Calculations on ZrFe2P2 (space group I4/mmm) with r²SCAN yield an electric field gradient (EFG) V_zz at phosphorus nuclei of 4.79 ×10²¹ V/m² and a P-site field-gradient asymmetry parameter of 0.00. With r²SCAN+U, we obtain for BiCoSnO5 (space group C2/c) an electric field gradient (EFG) V_zz at bismuth nuclei of 45.0 ×10²¹ V/m², a Bi-site field-gradient asymmetry parameter of 0.46, an abs(C_Q) for Bi of 459 MHz, a maximum bismuth nuclear quadrupole resonance (NQR) frequency of 75.2 MHz, an electric field gradient (EFG) V_zz at cobalt nuclei of -15.4 ×10²¹ V/m² and a Co-site field-gradient asymmetry parameter of 0.02. Calculations on Mg2ZnIn2 (space group Amm2) with r²SCAN yield an electric field gradient (EFG) V_zz at zinc nuclei of 3.95 ×10²¹ V/m², a Zn-site field-gradient asymmetry parameter of 0.69, an abs(C_Q) for Zn of 11.6 MHz and a maximum zinc nuclear quadrupole resonance (NQR) frequency of 3.25 MHz. Calculations on SrAlTaO5 (space group C2/c) with r²SCAN yield an electric field gradient (EFG) V_zz at strontium nuclei of 11.8 ×10²¹ V/m², a Sr-site field-gradient asymmetry parameter of 0.33, an abs(C_Q) for Sr of 86.7 MHz, a maximum strontium nuclear quadrupole resonance (NQR) frequency of 14.3 MHz, an electric field gradient (EFG) V_zz at aluminum nuclei of -0.65 ×10²¹ V/m² and an Al-site field-gradient asymmetry parameter of 0.88. With r²SCAN, we obtain for BaMgAg2In2 (space group P-3m1) an electric field gradient (EFG) V_zz at barium nuclei of -4.44 ×10²¹ V/m², a Ba-site field-gradient asymmetry parameter of 0.00, an abs(C_Q) for Ba of 25.4 MHz, a maximum barium nuclear quadrupole resonance (NQR) frequency of 12.7 MHz, an electric field gradient (EFG) V_zz at magnesium nuclei of 0.72 ×10²¹ V/m² and a Mg-site field-gradient asymmetry parameter of 0.00. Calculations on Ta3Cr2Ru (space group P4/mmm) with r²SCAN yield an electric field gradient (EFG) V_zz at chromium nuclei of 1.63 ×10²¹ V/m², a Cr-site field-gradient asymmetry parameter of 0.00, an abs(C_Q) for Cr of 5.92 MHz, a maximum chromium nuclear quadrupole resonance (NQR) frequency of 2.96 MHz, an electric field gradient (EFG) V_zz at ruthenium nuclei of -3.33 ×10²¹ V/m² and a Ru-site field-gradient asymmetry parameter of 0.00. Calculations on Fe3Co (space group Pmma) with r²SCAN yield an electric field gradient (EFG) V_zz at cobalt nuclei of -1.49 ×10²¹ V/m², a Co-site field-gradient asymmetry parameter of 0.23, an abs(C_Q) for Co of 15.2 MHz and a maximum cobalt nuclear quadrupole resonance (NQR) frequency of 3.23 MHz. Calculations on SmPdTl (space group P-62m) with r²SCAN yield an electric field gradient (EFG) V_zz at thallium nuclei of -17.6 ×10²¹ V/m² and a Tl-site field-gradient asymmetry parameter of 0.15. With r²SCAN, we obtain for Ag2BiF5 (space group Pnma) an electric field gradient (EFG) V_zz at silver nuclei of 4.72 ×10²¹ V/m², an Ag-site field-gradient asymmetry parameter of 0.39, an electric field gradient (EFG) V_zz at bismuth nuclei of -17.5 ×10²¹ V/m², a Bi-site field-gradient asymmetry parameter of 0.45, an abs(C_Q) for Bi of 179 MHz and a maximum bismuth nuclear quadrupole resonance (NQR) frequency of 29.3 MHz. With r²SCAN+U, we obtain for MnTiO3 (space group Cmcm) an electric field gradient (EFG) V_zz at manganese nuclei of -3.24 ×10²¹ V/m², a Mn-site field-gradient asymmetry parameter of 0.31, an abs(C_Q) for Mn of 25.8 MHz, a maximum manganese nuclear quadrupole resonance (NQR) frequency of 7.60 MHz, an electric field gradient (EFG) V_zz at titanium nuclei of -1.56 ×10²¹ V/m² and a Ti-site field-gradient asymmetry parameter of 0.54. With r²SCAN, we obtain for ordered Hf0.5Ti0.5N (space group P6_3/mmc) an electric field gradient (EFG) V_zz at hafnium nuclei of 0.12 ×10²¹ V/m², a Hf-site field-gradient asymmetry parameter of 0.00, an abs(C_Q) for Hf of 9.45 MHz, a maximum hafnium nuclear quadrupole resonance (NQR) frequency of 2.03 MHz, an electric field gradient (EFG) V_zz at titanium nuclei of 0.57 ×10²¹ V/m² and a Ti-site field-gradient asymmetry parameter of 0.00. Calculations on YSc4Se6 (space group Cmcm) with r²SCAN yield an electric field gradient (EFG) V_zz at yttrium nuclei of 8.82 ×10²¹ V/m² and an Y-site field-gradient asymmetry parameter of 0.69. With r²SCAN, we obtain for CaScIn2 (space group P4/mmm) an electric field gradient (EFG) V_zz at scandium nuclei of -1.03 ×10²¹ V/m², a Sc-site field-gradient asymmetry parameter of 0.00, an abs(C_Q) for Sc of 5.48 MHz, a maximum scandium nuclear quadrupole resonance (NQR) frequency of 1.17 MHz, an electric field gradient (EFG) V_zz at calcium nuclei of -0.20 ×10²¹ V/m² and a Ca-site field-gradient asymmetry parameter of 0.00. Calculations on MgIn3Bi (space group P-1) with r²SCAN+rVV10 yield an electric field gradient (EFG) V_zz at magnesium nuclei of -0.32 ×10²¹ V/m², a Mg-site field-gradient asymmetry parameter of 0.90, an abs(C_Q) for Mg of 1.53 MHz, a maximum magnesium nuclear quadrupole resonance (NQR) frequency of 0.412 MHz, an electric field gradient (EFG) V_zz at bismuth nuclei of 31.5 ×10²¹ V/m² and a Bi-site field-gradient asymmetry parameter of 0.11. With r²SCAN, we obtain for Sc8As3PS3 (space group R-3m) an electric field gradient (EFG) V_zz at sulfur nuclei of 0.94 ×10²¹ V/m², a S-site field-gradient asymmetry parameter of 0.09, an abs(C_Q) for S of 1.58 MHz and a maximum sulfur nuclear quadrupole resonance (NQR) frequency of 0.791 MHz. With r²SCAN+U, we obtain for ZnMnP2O7 (space group P-1) an electric field gradient (EFG) V_zz at zinc nuclei of -6.39 ×10²¹ V/m², a Zn-site field-gradient asymmetry parameter of 0.29, an abs(C_Q) for Zn of 18.8 MHz, a maximum zinc nuclear quadrupole resonance (NQR) frequency of 5.56 MHz, an electric field gradient (EFG) V_zz at manganese nuclei of 8.34 ×10²¹ V/m² and a Mn-site field-gradient asymmetry parameter of 0.86. Calculations on AuS3Br (space group P1) with r²SCAN+rVV10 yield an electric field gradient (EFG) V_zz at bromine nuclei of 33.3 ×10²¹ V/m², a Br-site field-gradient asymmetry parameter of 0.13, an abs(C_Q) for Br of 248 MHz and a maximum bromine nuclear quadrupole resonance (NQR) frequency of 125 MHz. Calculations on FeGeOTe (space group P212121) with r²SCAN yield an electric field gradient (EFG) V_zz at iron nuclei of 3.61 ×10²¹ V/m², a Fe-site field-gradient asymmetry parameter of 0.64, an electric field gradient (EFG) V_zz at germanium nuclei of -9.29 ×10²¹ V/m², a Ge-site field-gradient asymmetry parameter of 0.62, an abs(C_Q) for Ge of 44.0 MHz and a maximum germanium nuclear quadrupole resonance (NQR) frequency of 7.10 MHz. Calculations on Zr3Ti2Bi3 (space group P6_3/mcm) with r²SCAN yield an electric field gradient (EFG) V_zz at zirconium nuclei of -0.18 ×10²¹ V/m², a Zr-site field-gradient asymmetry parameter of 0.28, an abs(C_Q) for Zr of 0.771 MHz, a maximum zirconium nuclear quadrupole resonance (NQR) frequency of 0.228 MHz, an electric field gradient (EFG) V_zz at titanium nuclei of -3.18 ×10²¹ V/m² and a Ti-site field-gradient asymmetry parameter of 0.00. Calculations on RbLuGeS3 (space group P21/m) with r²SCAN+rVV10 yield an electric field gradient (EFG) V_zz at rubidium nuclei of -4.51 ×10²¹ V/m², a Rb-site field-gradient asymmetry parameter of 0.49, an abs(C_Q) for Rb of 14.6 MHz, a maximum rubidium nuclear quadrupole resonance (NQR) frequency of 7.56 MHz, an electric field gradient (EFG) V_zz at lutetium nuclei of 2.18 ×10²¹ V/m² and a Lu-site field-gradient asymmetry parameter of 0.47. Calculations on Cs2SiP2 (space group Ibam) with r²SCAN+rVV10 yield an electric field gradient (EFG) V_zz at phosphorus nuclei of 6.40 ×10²¹ V/m² and a P-site field-gradient asymmetry parameter of 0.80. With r²SCAN+U+rVV10, we obtain for Cs3Pb2CuCl9 (space group C2/m) an electric field gradient (EFG) V_zz at lead nuclei of -9.92 ×10²¹ V/m², a Pb-site field-gradient asymmetry parameter of 0.31, an electric field gradient (EFG) V_zz at copper nuclei of -15.1 ×10²¹ V/m², a Cu-site field-gradient asymmetry parameter of 0.01, an abs(C_Q) for Cu of 80.1 MHz and a maximum copper nuclear quadrupole resonance (NQR) frequency of 40.0 MHz. Calculations on YMn2P2 (space group I4/mmm) with r²SCAN yield an electric field gradient (EFG) V_zz at phosphorus nuclei of 2.41 ×10²¹ V/m² and a P-site field-gradient asymmetry parameter of 0.38. With r²SCAN, we obtain for RhPd2Cu9 (space group P4/mmm) an electric field gradient (EFG) V_zz at rhodium nuclei of -2.25 ×10²¹ V/m², a Rh-site field-gradient asymmetry parameter of 0.00, an electric field gradient (EFG) V_zz at palladium nuclei of 0.12 ×10²¹ V/m², a Pd-site field-gradient asymmetry parameter of 0.00, an abs(C_Q) for Pd of 1.93 MHz and a maximum palladium nuclear quadrupole resonance (NQR) frequency of 0.580 MHz.